Calculated properties

[DFT-HSE06] w-aluminium nitride, magnesium–titanium complex (Mg_Al–Ti_Al), charge +1, spin 1/2, about Cs symmetry, nucleus: Ti with 4 N at 1.88 to 1.93 Å, part of the defect, 4.99 Å from the atom with the most spin (remark: transition-metal guests' couplings missed their lab check): ⁴⁷Ti isotropic hyperfine coupling constant = -0.74 MHz, dipolar hyperfine constant T for ⁴⁷Ti (A∥ = a_iso + 2T) = -0.12 MHz